Calculated properties

HSE06 predicts that CsLiZnF6 (P312) (+3% shear strain between [11-20] and [1-100]) (remark: doubtful) has a calculated band gap of 0.47 eV. HSE06 gives Mg8SeSTe6 (Pm) (-2% uniaxial strain along [010]) a calculated band gap of 3.21 eV.